First-principles data

Crystal & Space group & Theory & Remark & m$_{e}$* [m0] \\
\hline
Ag$_{2}$HfWO$_{6}$ & R-3 & vdW-DF3-opt2 & - & 0.50 \\
CsAgTe & P4/nmm & DFT (PBEsol) & - & 0.21 \\
TlGa$_{3}$O$_{4}$Cl$_{4}$ & Fmm2 & rVV10 & - & 0.29 \\
BaCl$_{4}$ & P-1 & DFT (PBEsol) & doubtful & 1.27 \\
BeSiSb$_{2}$ & I-42d & DFT-LDA & - & 0.30 \\
Hf$_{2}$PtS$_{2}$Se$_{4}$ & P3m1 & DFT-LDA & doubtful: the gap is so narrow that the bands may be inverted & 0.52 \\
ordered Sn$_{0.5}$Ge$_{0.5}$Se$_{0.25}$Te$_{0.75}$ & R3m & hybrid DFT (HSE06) & - & 0.23 \\
YVS$_{4}$ & P-1 & rVV10 & doubtful & 2.05 \\